Pd3V2S8 in P-3m1 by sX-LDA => computed band gap E_g 1.75 eV
Au3Cu2 in C2/m, (001) surface plane, 13.4 Å film by DFT (PBEsol) => computed band gap E_g 0.00 eV